Simulation summary

crystal, system, functional, result
H-precovered InN(0001), "reaction GeH4(g) + H* → GeH3* + H2(g) (exchange with a surface group; the molecule's H atom bonds to the surface group's H atom, and the rest of the molecule stays on the surface) at a surface In atom, θ_H = 0.75 ML, cell area 1.30 nm²", r2SCAN+rVV10, Bader charge on the reacting In atom in the transition state 1.43 e; Bader charge on the reacting Ge atom in the transition state 0.91 e
otherwise adsorbate-free InP(110) surface, "reaction CH3* → CH2* + H* (decomposition of an adsorbed fragment; the group's H moves to a surface P atom that is three or more bonds from its site, and its C atom bonds to a surface In atom that is two bonds from its site) at two bonded surface atoms (In-CH3 and P-H), 1.47 nm² slab cell", r2SCAN+rVV10, Bader charge on the reacting In atom in the transition state 0.98 e; Bader charge on the reacting P atom in the transition state -0.73 e; Bader charge on the reacting C atom in the transition state -0.69 e; Bader charge on the reacting H atom in the transition state 0.11 e